compound  space group  system  functional  work function [eV]
Cu2SbTe3  Cc  (010) surface, 7.3 Å film  HSE06  5.3